First-principles data

compound; symmetry; theory; calculated band gap [eV]
tetragonal TaAsO5; P4/nmm, #129; HSE06 hybrid DFT; 5.58